TASK on r²SCAN geometries run on SiC (polytype 4H, P63mc) with 7.6×10²⁰ cm⁻³ of Be impurities at 1.56% occupancy of the C sublattice, periodically repeated neutral dopants, k site coordinated by 4 Si, r2SCAN lattice constants of the pristine host, site symmetry 3m, no SOC (remark: not checked against measurements; another form is close in energy, and other methods may prefer it; the valence band edge is ill-defined) finished: calculated mean in-gap impurity-band position ⟨E_IB⟩ − E_VBM (majority spin) = 0.50 eV, calculated low-energy edge of the spin-majority impurity band (IB) in the forbidden gap, measured from the VB top = 0.17 eV, calculated energy from the top of the valence band to the top of the majority-spin impurity band within the bandgap = 0.75 eV, occupancy of the majority-spin in-gap impurity band = 100 %, percentage beryllium character of the dopant-induced in-gap band in the majority spin channel = 24 %, projection of the spin-up (majority) in-gap impurity band onto the atoms adjacent to Be = 25 %
LAK on r²SCAN geometries run on zinc-doped 3C-SiC (F-43m) with [Zn_C] = 7.6×10²⁰ cm⁻³ (1.56% of that sublattice), non-SOC calculation, ordered array of neutral impurities, host at its undoped r2SCAN lattice constants (remark: not checked against measurements) finished: calculated mean in-gap impurity-band position ⟨E_IB⟩ − E_VBM (majority spin) = 1.32 eV, calculated low-energy edge of the spin-majority impurity band (IB) in the forbidden gap, measured from the VB top = 0.98 eV, calculated energy from the top of the valence band to the top of the majority-spin impurity band within the bandgap = 1.56 eV, occupancy of the majority-spin in-gap impurity band = 100 %, percentage zinc character of the dopant-induced in-gap band in the majority spin channel = 29 %, projection of the spin-up (majority) in-gap impurity band onto the atoms adjacent to Zn = 28 %